r²SCAN+rVV10 gives BeCd2O3 (Imm2) a volume of 12.2 Å³/atom.

HSE06 gives CdGaPSe (#160) a lattice constant a of 4.025 Å, a lattice constant c of 20.65 Å, a density of 5.023 g/cm³, a mean distance to the nearest neighbour of 2.458 Å and a mean distance from Ga to its 4 nearest neighbours of 2.431 Å.

HSE06 gives MgInF6 (#225) a bulk modulus of 71 GPa.

HSE06 predicts that CaNbP (#129) has a theoretical band gap of 0.00 eV.

PET-MAD-S 1.6 (machine-learned potential) gives In5GaP6 (P31m) a shear modulus (Hill average) of 33.84 GPa, a Young's modulus (Hill average) of 86.89 GPa, an elastic constant C11 of 115.2 GPa, an elastic constant C12 of 48.77 GPa, an elastic constant C13 of 34.49 GPa and an elastic constant C33 of 137.4 GPa.

r²SCAN+SOC gives PtSbTe (#31) a volume of 25.1 Å³/atom.

HSE06 gives Ga4Si3GeTe4 (Cm) (remark: doubtful: it includes the strain energy of another functional's geometry) an energy of mixing from GaGeTe and GaSiTe in the R-3m structure of 0.877 meV/atom.

PBEsol gives Ca4PCl5 (#12) (ε_[100] = +1%, uniaxial) a volume of 26.9 Å³/atom.